HSE gives the In_Hf-F_O complex in monoclinic HfO2 (in its lowest form at each charge) (remark: the supercell may bias an open shell's anisotropy; not checked against measurements) a lowest principal value of the elastic dipole tensor for q = +1, EF = E_VBM (positive = expansive) of 2.9 eV, a median eigenvalue of Pij for q = +1 and EF = Ev (positive = lattice expansion) of 5.4 eV and a highest principal component of the elastic dipole tensor, P_max (charge state +1, Fermi level at the valence band maximum, positive for expansion of the host) of 7.0 eV. DD-r2SCAN predicts that B on Si's site next to Ti on Si's site in beta-Si3N4 (space group P63/m) (in its lowest form at each charge) (remark: not checked against measurements) has a lowest principal value of the elastic dipole tensor for q = -1, EF = E_VBM (positive = expansive) of -5.3 eV, a median eigenvalue of Pij for q = -1 and EF = Ev (positive = lattice expansion) of 1.4 eV and a highest principal component of the elastic dipole tensor, P_max (charge state -1, Fermi level at the valence band maximum, positive for expansion of the host) of 3.1 eV. DD-r2SCAN gives the V_Al-Te_As complex in AlAs (in its lowest form at each charge) (remark: the spin is unsure; not checked against measurements) a lowest eigenvalue of the elastic dipole tensor in charge state 0 (positive for lattice expansion) of 0.1 eV, an intermediate eigenvalue of the elastic dipole tensor in charge state 0 (positive for lattice expansion) of 0.3 eV and a maximum eigenvalue of the elastic dipole tensor Pij for q = 0 (positive = expansive) of 3.9 eV. DD-r2SCAN gives B on Ga's site next to interstitial Ga in wurtzite GaN (space group P63mc) (in its lowest form at each charge) (remark: not checked against measurements) a lowest eigenvalue of the elastic dipole tensor in charge state 0 (positive for lattice expansion) of 16.8 eV, an intermediate eigenvalue of the elastic dipole tensor in charge state 0 (positive for lattice expansion) of 19.5 eV and a maximum eigenvalue of the elastic dipole tensor Pij for q = 0 (positive = expansive) of 24.3 eV. r²SCAN predicts that the V_O-Ca_Zr complex in monoclinic ZrO2 (space group P2_1/c) (in its lowest form at each charge) (remark: the supercell may bias an open shell's anisotropy; not checked against measurements) has a lowest principal value of the elastic dipole tensor for q = -1, EF = E_VBM (positive = expansive) of 3.7 eV, a median eigenvalue of Pij for q = -1 and EF = Ev (positive = lattice expansion) of 5.2 eV and a highest principal component of the elastic dipole tensor, P_max (charge state -1, Fermi level at the valence band maximum, positive for expansion of the host) of 10.8 eV. HSE gives the Ni_i defect in GaAs (in the lowest form on its migration path) (remark: the same calculation in r2SCAN missed its lab check) a lowest eigenvalue of the elastic dipole tensor in charge state 0 (positive for lattice expansion) of 2.2 eV, an intermediate eigenvalue of the elastic dipole tensor in charge state 0 (positive for lattice expansion) of 2.2 eV and a maximum eigenvalue of the elastic dipole tensor Pij for q = 0 (positive = expansive) of 4.6 eV. r²SCAN gives the Si_i defect in rhombohedral AlLaO3 (in the lowest form on its migration path) (remark: rough, as the host's stress is far from linear; depends on the cell's size; a rival form or path lies close; not checked against measurements) a lowest eigenvalue of the elastic dipole tensor in charge state 0 (positive for lattice expansion) of 23.5 eV, an intermediate eigenvalue of the elastic dipole tensor in charge state 0 (positive for lattice expansion) of 27.3 eV and a maximum eigenvalue of the elastic dipole tensor Pij for q = 0 (positive = expansive) of 35.2 eV. DD-r2SCAN gives substitutional vanadium on the Ge site in rutile GeO2 (space group P4_2/mnm) (in its lowest form at each charge) (remark: the supercell may bias an open shell's anisotropy; not checked against measurements) a lowest eigenvalue of the elastic dipole tensor in charge state 0 (positive for lattice expansion) of 1.2 eV, an intermediate eigenvalue of the elastic dipole tensor in charge state 0 (positive for lattice expansion) of 2.6 eV and a maximum eigenvalue of the elastic dipole tensor Pij for q = 0 (positive = expansive) of 5.3 eV. r²SCAN gives the In_As defect in CuAu-I ordered In0.5Ga0.5As (an ordered alloy, in its lowest form at each charge) (remark: not checked against measurements) a lowest eigenvalue of the elastic dipole tensor in charge state 0 (positive for lattice expansion) of -6.7 eV, an intermediate eigenvalue of the elastic dipole tensor in charge state 0 (positive for lattice expansion) of 8.9 eV and a maximum eigenvalue of the elastic dipole tensor Pij for q = 0 (positive = expansive) of 11.3 eV. DD-r2SCAN gives the V_Zn-In_Zn complex in ZnO (in its lowest form at each charge) (remark: not checked against measurements) a lowest principal value of the elastic dipole tensor for q = -1, EF = E_VBM (positive = expansive) of -2.1 eV, a median eigenvalue of Pij for q = -1 and EF = Ev (positive = lattice expansion) of 6.6 eV and a highest principal component of the elastic dipole tensor, P_max (charge state -1, Fermi level at the valence band maximum, positive for expansion of the host) of 6.8 eV. HSE gives the S_O-Fe_Ga complex in beta-Ga2O3 (space group C2/m) (in its lowest form at each charge) (remark: the supercell may bias an open shell's anisotropy; not checked against measurements) a lowest eigenvalue of the elastic dipole tensor in charge state 0 (positive for lattice expansion) of 11.2 eV, an intermediate eigenvalue of the elastic dipole tensor in charge state 0 (positive for lattice expansion) of 13.6 eV and a maximum eigenvalue of the elastic dipole tensor Pij for q = 0 (positive = expansive) of 19.3 eV. HSE predicts that the La_Al defect in corundum (Al2O3) (in its lowest form at each charge) (remark: not checked against measurements) has a lowest eigenvalue of the elastic dipole tensor in charge state 0 (positive for lattice expansion) of 18.1 eV, an intermediate eigenvalue of the elastic dipole tensor in charge state 0 (positive for lattice expansion) of 34.9 eV and a maximum eigenvalue of the elastic dipole tensor Pij for q = 0 (positive = expansive) of 34.9 eV. r²SCAN gives the Hf_Al-Ge_Al complex in AlN (in its lowest form at each charge) (remark: not checked against measurements) a lowest eigenvalue of the elastic dipole tensor in charge state 0 (positive for lattice expansion) of 11.2 eV, an intermediate eigenvalue of the elastic dipole tensor in charge state 0 (positive for lattice expansion) of 19.0 eV and a maximum eigenvalue of the elastic dipole tensor Pij for q = 0 (positive = expansive) of 26.8 eV. DD-r2SCAN predicts that the V_Zr-Ta_Hf complex in ordered Hf0.5Zr0.5O2 (space group Pc) (an ordered alloy, in its lowest form at each charge) (remark: not checked against measurements) has a lowest principal value of the elastic dipole tensor for q = -3, EF = E_VBM (positive = expansive) of 0.5 eV, a median eigenvalue of Pij for q = -3 and EF = Ev (positive = lattice expansion) of 12.2 eV and a highest principal component of the elastic dipole tensor, P_max (charge state -3, Fermi level at the valence band maximum, positive for expansion of the host) of 13.8 eV. r²SCAN predicts that the Zr_C defect in C (space group Fd-3m) (in its lowest form at each charge) has a lowest principal value of the elastic dipole tensor for q = +1, EF = E_VBM (positive = expansive) of 26.3 eV, a median eigenvalue of Pij for q = +1 and EF = Ev (positive = lattice expansion) of 48.6 eV and a highest principal component of the elastic dipole tensor, P_max (charge state +1, Fermi level at the valence band maximum, positive for expansion of the host) of 62.2 eV. HSE predicts that Al on Si's site next to Ti on Hf's site in HfSiO4 (space group I41/amd) (in its lowest form at each charge) (remark: not checked against measurements) has a lowest principal value of the elastic dipole tensor for q = -1, EF = E_VBM (positive = expansive) of -4.9 eV, a median eigenvalue of Pij for q = -1 and EF = Ev (positive = lattice expansion) of -4.5 eV and a highest principal component of the elastic dipole tensor, P_max (charge state -1, Fermi level at the valence band maximum, positive for expansion of the host) of 5.2 eV. HSE gives the F_i-Hf_In complex in cubic In2O3 (in its lowest form at each charge) (remark: not checked against measurements) a lowest eigenvalue of the elastic dipole tensor in charge state 0 (positive for lattice expansion) of 2.0 eV, an intermediate eigenvalue of the elastic dipole tensor in charge state 0 (positive for lattice expansion) of 6.7 eV and a maximum eigenvalue of the elastic dipole tensor Pij for q = 0 (positive = expansive) of 7.1 eV. r²SCAN gives the V_B-Be_B complex in c-BN (in its lowest form at each charge) (remark: the pair may not be bound; not checked against measurements) a lowest principal value of the elastic dipole tensor for q = -2, EF = E_VBM (positive = expansive) of 7.1 eV, a median eigenvalue of Pij for q = -2 and EF = Ev (positive = lattice expansion) of 10.1 eV and a highest principal component of the elastic dipole tensor, P_max (charge state -2, Fermi level at the valence band maximum, positive for expansion of the host) of 17.6 eV. DD-r2SCAN predicts that Ni on Zn's site in ZnTe (space group F-43m) (in its lowest form at each charge) (remark: not checked against measurements) has a lowest eigenvalue of the elastic dipole tensor in charge state 0 (positive for lattice expansion) of -2.0 eV, an intermediate eigenvalue of the elastic dipole tensor in charge state 0 (positive for lattice expansion) of -2.0 eV and a maximum eigenvalue of the elastic dipole tensor Pij for q = 0 (positive = expansive) of 0.7 eV. DD-r2SCAN predicts that the Ga_Si-C_Si complex in α-quartz SiO2 (in its lowest form at each charge) (remark: the supercell may bias an open shell's anisotropy; not checked against measurements) has a lowest eigenvalue of the elastic dipole tensor in charge state 0 (positive for lattice expansion) of -6.0 eV, an intermediate eigenvalue of the elastic dipole tensor in charge state 0 (positive for lattice expansion) of -0.5 eV and a maximum eigenvalue of the elastic dipole tensor Pij for q = 0 (positive = expansive) of 7.0 eV. DD-r2SCAN gives C on Si's site next to N on C's site in 4H-SiC (space group P63mc) (in its lowest form at each charge) (remark: not checked against measurements) a lowest principal value of the elastic dipole tensor for q = +1, EF = E_VBM (positive = expansive) of -23.2 eV, a median eigenvalue of Pij for q = +1 and EF = Ev (positive = lattice expansion) of -16.8 eV and a highest principal component of the elastic dipole tensor, P_max (charge state +1, Fermi level at the valence band maximum, positive for expansion of the host) of 2.2 eV. HSE gives the F_i-Bi_Si complex in Si (in its lowest form at each charge) a lowest eigenvalue of the elastic dipole tensor in charge state 0 (positive for lattice expansion) of 13.8 eV, an intermediate eigenvalue of the elastic dipole tensor in charge state 0 (positive for lattice expansion) of 13.8 eV and a maximum eigenvalue of the elastic dipole tensor Pij for q = 0 (positive = expansive) of 14.1 eV. GGA-PBEsol predicts that interstitial Br in cubic BAs (space group F-43m) (in the lowest form on its migration path) (remark: a rival form or path lies close; not checked against measurements) has a lowest principal value of the elastic dipole tensor for q = -1, EF = E_VBM (positive = expansive) of 9.4 eV, a median eigenvalue of Pij for q = -1 and EF = Ev (positive = lattice expansion) of 11.8 eV and a highest principal component of the elastic dipole tensor, P_max (charge state -1, Fermi level at the valence band maximum, positive for expansion of the host) of 47.7 eV. DD-r2SCAN predicts that Te on P's site next to Zn on Ga's site in zinc-blende GaP (space group F-43m) (in its lowest form at each charge) (remark: not checked against measurements) has a lowest eigenvalue of the elastic dipole tensor in charge state 0 (positive for lattice expansion) of 7.4 eV, an intermediate eigenvalue of the elastic dipole tensor in charge state 0 (positive for lattice expansion) of 8.3 eV and a maximum eigenvalue of the elastic dipole tensor Pij for q = 0 (positive = expansive) of 8.3 eV. r²SCAN gives the V_In-Hf_In complex in InP (in the lowest form on its migration path) (remark: this method missed its lab check) a lowest principal value of the elastic dipole tensor for q = -2, EF = E_VBM (positive = expansive) of -8.7 eV, a median eigenvalue of Pij for q = -2 and EF = Ev (positive = lattice expansion) of -8.1 eV and a highest principal component of the elastic dipole tensor, P_max (charge state -2, Fermi level at the valence band maximum, positive for expansion of the host) of -7.7 eV. HSE predicts that the V_Ge-P_Ge complex in Ge (in its lowest form at each charge) (remark: the spin is unsure) has a lowest principal value of the elastic dipole tensor for q = -1, EF = E_VBM (positive = expansive) of -13.2 eV, a median eigenvalue of Pij for q = -1 and EF = Ev (positive = lattice expansion) of -13.2 eV and a highest principal component of the elastic dipole tensor, P_max (charge state -1, Fermi level at the valence band maximum, positive for expansion of the host) of -1.2 eV.